Simulation summary

- Ni₂SnSb (P6̄m2, no. 187): PET-OMat-S (machine-learned potential) G_VRH 45.83 GPa, Hill-averaged Young's modulus 121.1 GPa, elastic stiffness coefficient c11 157.5 GPa, elastic stiffness coefficient c12 98.08 GPa, elastic stiffness coefficient c13 82.25 GPa, elastic stiffness coefficient c33 177.8 GPa
- Ti₄Zn₃ (P6/mmm, no. 191): SevenNet-0 (machine-learned potential) G_VRH 23.14 GPa, Hill-averaged Young's modulus 64.96 GPa, elastic stiffness coefficient c11 126.7 GPa, elastic stiffness coefficient c12 93.00 GPa, elastic stiffness coefficient c13 99.58 GPa, elastic stiffness coefficient c33 205.8 GPa
- 2H delafossite copper(I) gallium oxide: DFT-PBEsol G_VRH 62.02 GPa, Hill-averaged Young's modulus 165.7 GPa, elastic stiffness coefficient c11 245.2 GPa, elastic stiffness coefficient c12 87.74 GPa, elastic stiffness coefficient c13 107.4 GPa
- InGaNAs (Pmn2₁, no. 31): PET-OMat-S (machine-learned potential) G_VRH 45.42 GPa, Hill-averaged Young's modulus 115.2 GPa, Hill-averaged Poisson ratio 0.268, empirical Vickers hardness estimate 6.859 GPa, polycrystalline longitudinal elastic wave velocity vl 4.952 km/s, speed of sound (shear waves, polycrystal) 2.789 km/s
- CaN2Cl2 (C2/m): vdW-DF-cx G_VRH 5.04 GPa, Hill-averaged Young's modulus 12.99 GPa, Hill-averaged Poisson ratio 0.288
- Ba3Mg2Cu2As4 (P-3m1): PET-OMat-S+D3(BJ) (machine-learned potential) G_VRH 35.83 GPa, Hill-averaged Young's modulus 87.57 GPa, elastic stiffness coefficient c11 102.4 GPa, elastic stiffness coefficient c12 31.73 GPa, elastic stiffness coefficient c13 27.76 GPa, elastic stiffness coefficient c33 93.60 GPa
- RbCdYBrCl₅ (P1, no. 1): PET-MAD-S 1.6 (machine-learned potential) G_VRH 5.71 GPa, Hill-averaged Young's modulus 15.12 GPa, ω_max(Γ) of the simulation cell 258.5 cm^-1, mixing energy relative to RbCdYBr₆ and RbCdYCl₆ in the P312 structure -1.696 meV/atom, Hill-averaged Poisson ratio 0.324, polycrystalline longitudinal elastic wave velocity vl 2.715 km/s
- InGaAl₂AsPSb₂ (P1, no. 1): DFT-PBEsol G_VRH 31.53 GPa, Hill-averaged Young's modulus 80.46 GPa, ω_max(Γ) of the simulation cell 368.1 cm^-1, mixing energy relative to InGaAl₂P₂Sb₂ and InGaAl₂As₂Sb₂ in the P2 structure 0.883 meV/atom, Hill-averaged Poisson ratio 0.276, empirical Vickers hardness estimate 4.761 GPa